[r²SCAN] AuZr8 (I4/mmm), (100) facet, film thickness 19.1 Å: nearest-neighbor distance averaged over all atoms = 3.038 Å, distance between the top and bottom atomic planes of the slab = 17.41 Å, minimum atomic pair distance r_min = 2.724 Å
[PBEsol] WCrO4 (Cmmm), (010) surface, 6.7 Å film (remark: not the ground state): workfunction = 5.1 eV
[r²SCAN+D3(BJ)] ordered In0.25Al0.75P0.5As0.5 (Cm), (010) facet, film thickness 10.0 Å: surface energy = 1.0 J m-2
[PBEsol] Cs5CuBi2 (R-3m), (11-20) surface, 16.1 Å film: theoretical band gap = 0.2 eV
[r²SCAN+D3(BJ)-ATM] Cd3Zn4S3Te4 (R3m), Bi substituting for S (site 2 of 3), 1 in 9 (remark: doubtful: it includes the strain energy of another functional's geometry): substitution energy = 2.9 eV
[HSE06] GaZnAg3Mg (P21/m), (100) facet, film thickness 14.8 Å (remark: doubtful): mean density of states in a window of roughly ±0.2 eV centred on E_F = 0.291 states/eV per atom
[r²SCAN+D3(BJ)-ATM] ordered Ga0.4Al0.6As0.2Sb0.8 (Cm): volume per atom = 28 Å^3/atom
[PET-OMat-S (machine-learned potential)] Ir4Ag2Rh (Cmcm): bulk modulus = 202 GPa
[rVV10] MoTa2Se4Te2 (P3m1), neutral Se monovacancy (VSe) (site 1 of 4), supercell of 36 atoms (remark: doubtful: the cells may differ in a second way, such as a distortion that only some of them made, so their differences needn't come from the stated change): mean density of states in a window of roughly ±0.4 eV centred on E_F = 0.479 states/eV per atom
[HSEsol] MgSrO2 (P3121): theoretical band gap = 4.8 eV
[GW (G0W0@r²SCAN)] Nb3Bi4LiO14 (C2/c), neutral Bi monovacancy (VBi) (7-fold site), supercell of 44 atoms: theoretical width of the largest electronic gap close to E_F = 1.334 eV, theoretical HOMO-LUMO gap = 1.334 eV; vs experimental value: undoped Nb3Bi4LiO14 (C2/c): band gap = 3.0 eV
[PBEsol] Ga2In2Au7 (C2/m): Debye characteristic temperature from elastic data = 150.3 K
[r²SCAN] Zr4NiGa (I422): volume per atom = 19 Å^3/atom
[optB86b-vdW] MgI2 (P3m1), two-dimensional structure, layer number N = 1: electron effective mass m* = 0.40 mₑ
[EV93] VLaO3 (Pnma), (100) facet, film thickness 8.2 Å (remark: not the ground state): magnetization M = 0.4 Bohr magnetons per atom
[HSE06] NaCsSe (P4/nmm), neutral Na monovacancy (VNa), 24-atom supercell, elemental reference states (remark: doubtful: it includes the strain energy of another functional's geometry): defect formation enthalpy ΔH_f = 3.1 eV